[PBEsol on HSE06 geometries] wurtzite GaN (space group P6₃mc), iron–zinc complex (FeGa–ZnGa), charge 0, spin 2, about C1 symmetry, nucleus: Ga with 4 N at 1.94 to 1.98 Å, 3.2 Å from the atom with the most spin (remark: the isotropic part lacks core polarization): gallium-69 contact hyperfine constant = 14.9 MHz, b(⁶⁹Ga) (axial hf term, A∥ = a + 2b) = 1.75 MHz